First-principles data

- reaction MoCp(CO)2(NO)* + O* → Mo(cyclo[CCHCHCHCH])(CO)2(NO)* + OH* on Mo(321): harmonic transition-state theory on r²SCAN+rVV10//rev-vdW-DF2 (remark: the same calculation in rev-vdW-DF2 missed its lab check on barriers; an adsorbate's ring lies on the surface, and has nearly left its metal) common logarithm of the rate constant of the back reaction in s⁻¹ per site, at 300 °C and unit coverages -3.7
- reaction Rh(EtCp)(cod)* + O* → Rh(cyclo[CCH2CH2CHCHCH2CH2CH])(EtCp)* + OH* on Rh(100), cod: 1,5-cyclooctadiene: harmonic transition-state theory on RPBE//rev-vdW-DF2 (remark: an adsorbate's ring lies on the surface, and has nearly left its metal) common logarithm of the rate constant of the back reaction in s⁻¹ per site, at 300 °C and unit coverages -6.1